We ran r2SCAN+rVV10 on rock-salt lithium fluoride (100) deposited on tetragonal lanthanum copper oxyselenide (102) and found that its work of interfacial separation is 0.511 J/m², its shortest interatomic distance across the interface is 1.98 Å and its interfacial dipole is -0.558 eV.

We ran r2SCAN+rVV10 on cubic strontium titanate (110) deposited on tetragonal InGaP₂(100) [zincblende (110)] and found that its work of interfacial separation is 1.24 J/m², its shortest interatomic distance across the interface is 1.97 Å and its interfacial dipole is -1.87 eV.

We ran r2SCAN+rVV10 on α-Al(111) deposited on tetragonal copper aluminum disulfide (101) (remark: this method failed a lab check: work of separation) and found that its work of interfacial separation is 1.00 J/m².

When hexagonal molybdenum ditelluride (0001) deposited on rhombohedral antimony telluride (0001) is calculated with r2SCAN+rVV10, the work of interfacial separation is 0.270 J/m², the shortest interatomic distance across the interface is 3.76 Å and the interfacial dipole is -0.0417 eV.

We ran r2SCAN+rVV10 on α-W(110) deposited on β′-TaRu(101) and found that its work of interfacial separation is 6.18 J/m², its shortest interatomic distance across the interface is 2.72 Å and its V_CPD is 0.279 eV.

We ran r2SCAN+rVV10 on cubic calcium telluride (100) deposited on pyrochlore gadolinium titanate (100) and found that its work of interfacial separation is 0.700 J/m², its shortest interatomic distance across the interface is 2.15 Å and its interfacial dipole is 0.543 eV.

We ran r2SCAN+rVV10 on rock-salt lithium fluoride (100) deposited on tetragonal lanthanum copper oxysulfide (001) and found that its work of interfacial separation is 0.540 J/m², its shortest interatomic distance across the interface is 2.22 Å and its interfacial dipole is -1.06 eV.

When face-centered cubic silver(100) deposited on orthorhombic strontium stannate (010) is calculated with r2SCAN+rVV10 (remark: this method failed a lab check: work of separation), the work of interfacial separation is 1.28 J/m².

When anti-ThCr2Si2-type Gd₂BiO₂(001) deposited on cubic barium oxide (100), lattice match 2 is calculated with r2SCAN+rVV10 (remark: this method failed a lab check: work of separation), the work of interfacial separation is 0.590 J/m².

We ran r2SCAN+rVV10 on rhombohedral PdCoO₂(0001) deposited on cubic scandium dodecaboride (110) and found that its work of interfacial separation is 4.97 J/m², its shortest interatomic distance across the interface is 2.01 Å and its V_CPD is 0.510 eV.

We ran r2SCAN+rVV10 on Pm-3m LaAlO3(110) on F-43m NbRuSb(110) and found that its work of interfacial separation is 1.62 J/m², its shortest interatomic distance across the interface is 1.92 Å and its interfacial dipole is -0.501 eV.

We ran r2SCAN+rVV10 on trigonal hafnium diselenide (0001) deposited on tetragonal AlInAs₂(100) [zincblende (110)] and found that its work of interfacial separation is 0.233 J/m², its shortest interatomic distance across the interface is 3.33 Å and its interfacial dipole is 0.0529 eV.

We ran r2SCAN+rVV10 on cubic lithium sulfide (110) deposited on rhombohedral LaCuO₂(011̄2) and found that its work of interfacial separation is 0.610 J/m², its shortest interatomic distance across the interface is 1.90 Å and its interfacial dipole is 0.198 eV.

When fcc platinum(100) deposited on cubic sodium fluoride (100) is calculated with r2SCAN+rVV10 (remark: this method failed a lab check: work of separation), the work of interfacial separation is 0.472 J/m².

When α-Al(111) deposited on tetragonal scandium phosphate (110) is calculated with r2SCAN+rVV10 (remark: this method failed a lab check: work of separation), the work of interfacial separation is 0.756 J/m².

When hexagonal LaGa₂(101̄1) deposited on cubic boron nitride (110) is calculated with r2SCAN+rVV10 (remark: this method failed a lab check: work of separation), the work of interfacial separation is 1.01 J/m².

We ran r2SCAN+rVV10 on P6322 SrTa4O11(10-12) on F-43m BeS(110) and found that its work of interfacial separation is 0.978 J/m², its shortest interatomic distance across the interface is 1.54 Å and its interfacial dipole is -2.11 eV.

We ran r2SCAN+rVV10 on Fm-3m Rh2P(100) on Fm-3m NaCl(100), fit 2 (remark: this method failed a lab check: work of separation) and found that its work of interfacial separation is 0.728 J/m².

We ran r2SCAN+rVV10 on F-43m ZnS(110) on P43212 ZnP2(001) and found that its work of interfacial separation is 0.423 J/m², its shortest interatomic distance across the interface is 2.37 Å and its interfacial dipole is 0.447 eV.

We ran r2SCAN+rVV10 on tetragonal calcium peroxide (001) deposited on orthorhombic Cd₂GeAs₄(001) and found that its work of interfacial separation is 0.820 J/m², its shortest interatomic distance across the interface is 1.70 Å and its interfacial dipole is -0.180 eV.

When α-Al(110) deposited on cubic indium oxide (110), lattice match 2 is calculated with r2SCAN+rVV10 (remark: this method failed a lab check: work of separation), the work of interfacial separation is 2.34 J/m².

We ran r2SCAN+rVV10 on cubic titanium nitride (100) deposited on trigonal magnesium bromide (0001) (remark: this method failed a lab check: work of separation) and found that its work of interfacial separation is 0.308 J/m².

When a bilayer of arsenic in the group 64 structure is calculated with r2SCAN+rVV10, the interlayer separation energy is 0.416 J/m², the shear stiffness is 14.0 GPa/nm and the interlayer gap between outermost atomic planes is 3.18 Å.

We ran r2SCAN+rVV10 on monoclinic HZO(001) [ferroelectric hafnia (100)] deposited on trigonal strontium metaantimonate (101̄2) and found that its work of interfacial separation is 1.61 J/m², its shortest interatomic distance across the interface is 1.91 Å and its interfacial dipole is 0.370 eV.

We ran r2SCAN+rVV10 on orthorhombic zinc orthostannate (010) [spinel (110)] deposited on trigonal tellurium(101̄0) and found that its work of interfacial separation is 0.807 J/m², its shortest interatomic distance across the interface is 2.15 Å and its interfacial dipole is -0.0199 eV.

We ran r2SCAN+rVV10 on cubic cadmium telluride (110) deposited on orthorhombic Ba₂ZnAs₂(010) and found that its work of interfacial separation is 0.466 J/m², its shortest interatomic distance across the interface is 2.78 Å and its interfacial dipole is 1.74 eV.

When tetragonal lead chlorofluoride (001) deposited on tetragonal BST50(110) [perovskite (100)] is calculated with r2SCAN+rVV10, the work of interfacial separation is 0.642 J/m², the shortest interatomic distance across the interface is 2.65 Å and the interfacial dipole is -0.603 eV.

When B1 sodium iodide (110) deposited on chalcopyrite silver gallium telluride (101) is calculated with r2SCAN+rVV10, the work of interfacial separation is 0.246 J/m², the shortest interatomic distance across the interface is 2.97 Å and the interfacial dipole is -0.431 eV.

We ran r2SCAN+rVV10 on tetragonal BaAl₂Te₄(100) deposited on cubic potassium chloride (100) and found that its work of interfacial separation is 0.171 J/m², its shortest interatomic distance across the interface is 3.15 Å and its interfacial dipole is 0.941 eV.

When cubic YNiBi(110) deposited on half-Heusler yttrium platinum antimonide (110) is calculated with r2SCAN+rVV10, the work of interfacial separation is 2.85 J/m², the shortest interatomic distance across the interface is 2.67 Å and the interfacial dipole is -0.240 eV.

We ran r2SCAN+rVV10 on hexagonal aluminum nitride (0001)B deposited on trigonal SrMg₂N₂(0001), lattice match 2 and found that its work of interfacial separation is 3.56 J/m², its shortest interatomic distance across the interface is 1.89 Å and its interfacial dipole is 5.25 eV.

When Pnma NaMgF3(001) on Fd-3m La2Zr2O7(110) is calculated with r2SCAN+rVV10, the work of interfacial separation is 0.758 J/m², the shortest interatomic distance across the interface is 2.09 Å and the interfacial dipole is 0.374 eV.